Simulation summary

MgZn3Se4 (space group P-43m), Ru interstitial, chemically ordered alloy by r²SCAN → distance from the Ru atom to its nearest neighbour, Zn (charge +2) 2.70 Å, distance from the Ru atom to its nearest neighbour, Zn (charge +1) 2.62 Å, distance from the Ru atom to its nearest neighbour, Zn (charge 0) 2.55 Å